{"compound": "TaPt6In", "space_group": "P4/mmm, #123", "method": "r2SCAN", "elastic constant (C11) [GPa]": 347, "elastic constant (C12) [GPa]": 197, "elastic constant (C13) [GPa]": 189, "elastic constant (C33) [GPa]": 331, "elastic constant (C44) [GPa]": 102, "elastic constant (C66) [GPa]": 120}
{"compound": "Hf5TiC6", "space_group": "C2/m, #12", "method": "r2SCAN", "elastic constant (C46) [GPa]": 7.3}